Simulation summary

Task: estimate the vdW-DF3-opt1 result for Ag<sub>2</sub>LaGeSb (P4/nmm).
Answer: volume 22.8 Å³ per atom